Simulation summary

In experiments on Dy2O3 (Ia-3), the band gap is 4.8 eV. Within HSE, the dysprosium oxide Dy2O3 (R-3c) (remark: 4f levels left out) is found to have a theoretical least direct gap of 6.01 eV.

the cesium zirconium nitride CsZr2N3 (I4/mmm) was studied in HSEsol, where its theoretical least direct gap equals 1.82 eV, its theoretical band gap with spin-orbit coupling equals 1.76 eV, its density equals 6.18 g/cm³ and its energy above competing phases equals 52 meV/atom.

CdAl2SiP4 (Pc) was studied in HSE, where its theoretical least direct gap equals 2.21 eV and its theoretical band gap with spin-orbit coupling equals 2.14 eV.

the cesium tantalum selenide CsTaSe3 (P63mc) was studied in HSE, where its theoretical least direct gap equals 0.54 eV and its theoretical band gap with spin-orbit coupling equals 0.54 eV.

Within HSE, PbBiO2(IO3) (Aem2) is found to have a theoretical least direct gap of 1.39 eV and a theoretical band gap with spin-orbit coupling of 1.49 eV.

CdCl2·H2O (P-1) was studied in HSE06+D3, where its theoretical least direct gap equals 5.10 eV and its density equals 3.28 g/cm³.

the lutetium magnesium hafnium telluride Lu2MgHfTe6 (P-31m) was studied in HSE, where its theoretical least direct gap equals 1.88 eV and its theoretical band gap with spin-orbit coupling equals 0.84 eV.

Within HSE, the calcium lead oxide Ca5Pb2O8 (Immm) is found to have a theoretical least direct gap of 2.86 eV.